DFT results

compound  symmetry  theory  result
double perovskite Ba₂CaMoO₆  -  HSE06  calculated energy band gap 3.5 eV
rhombohedral MnTi₃Te₆  #148  r²SCAN  E_f -0.8 eV/atom